Simulation summary

reaction Ru(C2H5)Cp(CO)2* → Ru(C2H5)Cp(CO)* + CO* on Ru(0001) precovered with 7.5 NH per nm², supercell area of 1.59 nm²
functional: harmonic transition-state theory on r2SCAN+rVV10//rev-vdW-DF2
remark: the same calculation in rev-vdW-DF2 missed its lab check on clean surfaces' barriers; the layer has a lower arrangement that the search missed; may be too fast, as any rise to the separated fragments isn't counted
log10 of the forward rate constant in s⁻¹ (200 °C): 12.4
log10 of the forward rate constant in s⁻¹ (300 °C): 12.5
log10 of the forward rate constant in s⁻¹ (400 °C): 12.6
log10 of the reaction probability per collision from the gas (300 °C, if the layer doesn't block it): 0.0

reaction Al(CH₃CH(CH₂)CH₃)3Br* → Al(CH₃CH(CH₂)CH₃)2Br* + CH₃CH(CH₂)CH₃* on Al-terminated D023-ZrAl₃(110)
functional: harmonic transition-state theory on optB88-vdW//rev-vdW-DF2
remark: the same calculation in rev-vdW-DF2 missed its lab check on barriers; only an estimate, as no saddle converged
log10 of the forward rate constant in s⁻¹ (200 °C): 9.5
log10 of the forward rate constant in s⁻¹ (300 °C): 10.1
log10 of the forward rate constant in s⁻¹ (400 °C): 10.5
log10 of the backward rate constant in s⁻¹ (300 °C, per site at unit coverages): 6.0

reaction Rh(acac)(cod)* → Rh(acac)* + cod* on Rh(211), acac: acetylacetonate, cod: 1,5-cyclooctadiene
functional: harmonic transition-state theory on r2SCAN+rVV10//rev-vdW-DF2
remark: the same calculation in rev-vdW-DF2 missed its lab check on barriers; the barrier may be too low, as DFT didn't follow the whole path; the barrier may be far too high, as the path may not begin at the reactant's lowest pose; DFT didn't follow the whole path; the slab's lower magnetic state isn't used
log10 of the forward rate constant in s⁻¹ (200 °C): 6.5
log10 of the forward rate constant in s⁻¹ (300 °C): 7.8
log10 of the forward rate constant in s⁻¹ (400 °C): 8.6
log10 of the backward rate constant in s⁻¹ (300 °C, per site at unit coverages): 2.5

the reaction SiH3CH3* → CH3* + SiH3* on Si-terminated PtSi(011) (axes b < a < c) precovered with 17.7 Pt per nm², 1.58 nm² cell
functional: harmonic transition-state theory on rev-vdW-DF2
remark: this method missed its lab check on clean surfaces' barriers; an adsorbed state may be short-lived; it may split as it lands; only an estimate, as no saddle converged
log10 of the forward rate constant in s⁻¹ (200 °C): 5.4
log10 of the forward rate constant in s⁻¹ (300 °C): 6.3
log10 of the forward rate constant in s⁻¹ (400 °C): 7.0

elementary step Al(CH₃)₂Cl* → Al(CH₃)Cl* + CH₃* over the Al termination of Al₃Ta(110) in the presence of preadsorbed chlorine (8.6 atoms/nm²), supercell area of 1.4 nm²
functional: harmonic transition-state theory on r2SCAN+rVV10//rev-vdW-DF2
remark: the same calculation in rev-vdW-DF2 missed its lab check on clean surfaces' barriers; the surface itself rearranges; an adsorbed state may be short-lived; the layer has a lower arrangement that the search missed; may include a further rebuilding of the surface; no saddle, and the path may rise further; may be too fast, as any rise to the separated fragments isn't counted; the reactant is unbound in this method, so this means little
log10 of the forward rate constant in s⁻¹ (200 °C): 11.7
log10 of the forward rate constant in s⁻¹ (300 °C): 11.8
log10 of the forward rate constant in s⁻¹ (400 °C): 11.9

reaction Ir(MeCp)(cod)* → Ir(MeCp)* + cod* on Ir(211), cod: 1,5-cyclooctadiene
functional: harmonic transition-state theory on optB88-vdW//rev-vdW-DF2
remark: the same calculation in rev-vdW-DF2 missed its lab check on barriers; an adsorbate's ring lies on the surface, and has nearly left its metal; DFT didn't follow the whole path; an earlier saddle may be higher
log10 of the forward rate constant in s⁻¹ (200 °C): 5.2
log10 of the forward rate constant in s⁻¹ (300 °C): 6.7
log10 of the forward rate constant in s⁻¹ (400 °C): 7.7

reaction Ni(tmeda)(CH3)Cl* + H* → Ni(tmeda)Cl* + CH4* on Al-terminated NiAl(100), tmeda: tetramethylethylenediamine
functional: harmonic transition-state theory on r2SCAN+rVV10//rev-vdW-DF2
remark: the same calculation in rev-vdW-DF2 missed its lab check on barriers; a bond is so stretched that an adsorbate may be little more than its pieces
log10 of the forward rate constant in s⁻¹ (200 °C, per site at unit coverages): -1.4
log10 of the forward rate constant in s⁻¹ (300 °C, per site at unit coverages): 0.8
log10 of the forward rate constant in s⁻¹ (400 °C, per site at unit coverages): 2.4

elementary step Mo((CH₃)₃CN)2Cl₂* → Mo((CH₃)₃CN)2Cl* + Cl* on an Al-precovered (14.3 nm⁻²) Mo(110) slab, supercell area of 1.75 nm²
functional: harmonic transition-state theory on optB88-vdW//rev-vdW-DF2
remark: the same calculation in rev-vdW-DF2 missed its lab check on clean surfaces' barriers; an adsorbed state may be short-lived; it may split as it lands; may be too fast, as any rise to the separated fragments isn't counted
log10 of the forward rate constant in s⁻¹ (200 °C): 11.9
log10 of the forward rate constant in s⁻¹ (300 °C): 12.1
log10 of the forward rate constant in s⁻¹ (400 °C): 12.3

cleavage of CH₃NC(CH)N* into CH₃NCCH* and N* on the Al/Cu-terminated (101) surface of θ-phase CuAl₂
functional: harmonic transition-state theory on RPBE//rev-vdW-DF2
remark: the surface itself rearranges
log10 of the forward rate constant in s⁻¹ (200 °C): 2.2
log10 of the forward rate constant in s⁻¹ (300 °C): 4.3
log10 of the forward rate constant in s⁻¹ (400 °C): 5.8
log10 of the backward rate constant in s⁻¹ (300 °C, per site at unit coverages): 10.5

elementary step CH₃CH₂CH₂CH₃* → CH₃CH₂CH₂CH₂* + H* at the Al/Ru-terminated (110) surface of RuAl
functional: harmonic transition-state theory on optB88-vdW//rev-vdW-DF2
remark: the same calculation in rev-vdW-DF2 missed its lab check on barriers
log10 of the forward rate constant in s⁻¹ (200 °C): 5.4
log10 of the forward rate constant in s⁻¹ (300 °C): 6.6
log10 of the forward rate constant in s⁻¹ (400 °C): 7.4
log10 of the backward rate constant in s⁻¹ (300 °C, per site at unit coverages): 7.2
log10 of the reaction probability per collision from the gas (300 °C): -3.0

splitting of surface-bound HCO into surface-bound CH and one oxygen adatom on the silicon/titanium-terminated (131) face of C54 TiSi₂ (a-axis shortest, c-axis longest)
functional: harmonic transition-state theory on optB88-vdW//rev-vdW-DF2
remark: the same calculation in rev-vdW-DF2 missed its lab check on barriers
log10 of the forward rate constant in s⁻¹ (200 °C): 4.7
log10 of the forward rate constant in s⁻¹ (300 °C): 6.2
log10 of the forward rate constant in s⁻¹ (400 °C): 7.2
log10 of the backward rate constant in s⁻¹ (300 °C, per site at unit coverages): -8.3

the reaction Si2Cl6* → SiCl2SiCl3* + Cl* on Ni/Si-terminated NiSi(111) precovered with 0.6 iPr-dad per nm², 1.54 nm² cell, iPr-dad: 1,4-diisopropyl-1,4-diazabutadiene
functional: harmonic transition-state theory on rev-vdW-DF2
remark: this method missed its lab check on clean surfaces' barriers; may be too fast, as any rise to the separated fragments isn't counted
log10 of the forward rate constant in s⁻¹ (200 °C): 6.9
log10 of the forward rate constant in s⁻¹ (300 °C): 7.9
log10 of the forward rate constant in s⁻¹ (400 °C): 8.6
log10 of the reaction probability per collision from the gas (300 °C, if the layer doesn't block it): -3.7

Si₂H₆* → SiH₃SiH₂* + H* step on Si-terminated CoSi₂(111) at an acetylacetonate (acac) precoverage of 3.4 nm⁻², 1.49 nm² cell, acac: acetylacetonate
functional: harmonic transition-state theory on RPBE//rev-vdW-DF2
remark: the layer has a lower arrangement that the search missed; the surface itself rearranges; the layer rearranges into a higher form than its reference, and a lower one may exist; the reactant is unbound in this method, so this means little
log10 of the forward rate constant in s⁻¹ (200 °C): -15.1
log10 of the forward rate constant in s⁻¹ (300 °C): -10.7
log10 of the forward rate constant in s⁻¹ (400 °C): -7.6

the reaction C2H6* → 2 CH3* on Al/Cu-terminated η2-CuAl(001) (axes b < c < a)
functional: harmonic transition-state theory on RPBE//rev-vdW-DF2
remark: the reactant is unbound in this method, so this means little
log10 of the forward rate constant in s⁻¹ (200 °C): -10.0
log10 of the forward rate constant in s⁻¹ (300 °C): -6.0
log10 of the forward rate constant in s⁻¹ (400 °C): -3.1